Calculated properties

KBaSrLa3Ca6 (I4mm) was studied in SOGGA, where its E_f equals 0.14 eV per atom.
Within HSE, KCd2InSe4 (I-42m) (+2% biaxial strain in the (001) plane) (remark: doubtful: it relaxed to a cell whose proportions differ from the given one's by over 8%) is found to have a computed band-gap energy of 1.54 eV.